C_i in monoclinic hafnium oxide (μ_tot(q = -3) = 1 μB, μ_tot(q = -4) = 0 μB, q = -4 in a metastable atomic configuration) was studied in HSE06 (remark: one charge is never the lowest (negative U); the same atoms are lower as another defect), where its configuration coordinate displacement ΔQ for the -3/-4 transition equals 7.72 amu^½ Å and its largest single-atom relaxation between charge states -3 and -4 equals 0.46 angstrom.

Within HISS, Y on Al's site next to a vacancy of Al in wurtzite AlN (P63mc) (net spin 2 μB at charge -1 and 1 μB at charge -2, in a metastable form at charge -1) is found to have a configuration coordinate displacement ΔQ for the -1/-2 transition of 1.59 amu^½ Å and a largest single-atom relaxation between charge states -1 and -2 of 0.12 angstrom.

Within HSE06, the H_i–O_i complex in diamond cubic silicon (Fd-3m) (total spin moment of 0 μB in the +1 charge state and 1 μB in the 0 charge state) (remark: one charge is never the lowest (negative U)) is found to have a configuration coordinate displacement ΔQ for the +1/0 transition of 0.96 amu^½ Å and a largest single-atom relaxation between charge states +1 and 0 of 0.10 angstrom.

Within HISS, Ti_i in β-silicon nitride (total spin moment of 2 μB in the +2 charge state and 3 μB in the +1 charge state) is found to have a configuration coordinate displacement ΔQ for the +2/+1 transition of 0.64 amu^½ Å and a largest single-atom relaxation between charge states +2 and +1 of 0.05 angstrom.

F on O's site in α-quartz SiO2 (P3221) (net spin 0 μB at charge +1 and 1 μB at charge 0) was studied in DD-r2SCAN (remark: one charge is never the lowest (negative U)), where its configuration coordinate displacement ΔQ for the +1/0 transition equals 6.08 amu^½ Å and its largest single-atom relaxation between charge states +1 and 0 equals 0.92 angstrom.

Interstitial H in alpha-Al2O3 (R-3c) (net spin 1 μB at charge 0 and 0 μB at charge -1) was studied in DD-r2SCAN (remark: one charge is never the lowest (negative U)), where its configuration coordinate displacement ΔQ for the 0/-1 transition equals 2.63 amu^½ Å and its largest single-atom relaxation between charge states 0 and -1 equals 0.30 angstrom.

Within HISS, Ti_i in 4H-silicon carbide (total spin moment of 2 μB in the +2 charge state and 3 μB in the +1 charge state) is found to have a configuration coordinate displacement ΔQ for the +2/+1 transition of 0.72 amu^½ Å and a largest single-atom relaxation between charge states +2 and +1 of 0.05 angstrom.

The Ge_Ga–H_i complex in hexagonal gallium nitride (μ_tot(q = +2) = 0 μB, μ_tot(q = +1) = 1 μB, q = +2 in a metastable atomic configuration) was studied in DD-r2SCAN (remark: one charge is never the lowest (negative U); the pair isn't bound at some charges), where its configuration coordinate displacement ΔQ for the +2/+1 transition equals 5.43 amu^½ Å and its largest single-atom relaxation between charge states +2 and +1 equals 0.55 angstrom.